Compound; Symmetry; Case; Theory; Electron-phonon coupling constant λ; Electrons' mean free path at 300 K [nm]
hexagonal AlTi₂N; #194; +2.25% [0001]/[11-20] shear strain; GGA-PBEsol; 0.270; 8.496
orthorhombic TiGeSi; #65; in the WGeSi lattice; GGA-PBEsol; 0.681; 3.510
orthorhombic IrNbTi₂; #40; -; r²SCAN; 0.865; 1.879
hexagonal CuNi₂Ru; #187; uniaxial strain ∥ [1-100]: -0.75%; GGA-PBEsol; 0.268; 8.015
NiSi2; Cmce; -; r²SCAN; 0.297; 10.20
orthorhombic Mo₂WTaP₄; #38; -; r²SCAN; 0.255; 8.956
RuPdAlGa; Pmmm; on the lattice of RuPdZnGa; GGA-PBEsol; 0.203; 27.39
orthorhombic WV₃; #63; -; r²SCAN; 0.754; 3.397